Crystal; System; Method; Remark; E_ads before reaction (negative = bound) [eV]; Reaction energy from separated reactants to separated products [eV]; Reaction energy ΔE, separated reactants → adsorbed products (before desorption) [eV]; Desorption energy of the gaseous product [eV]
stepped H-covered Si(001)-(2×1) with SB steps of the nonrebonded type; "reaction SiH4(g) + H* → SiH3* + H2(g) (exchange with a surface group; the molecule's Si atom gives one of its own H atoms to the leaving group, and takes the surface's) at a surface Si atom at a step's edge, slab model with a 4.73 nm² lateral cell"; r2SCAN+rVV10; not checked against measurements; -0.18; -0.01; -0.04; 0.03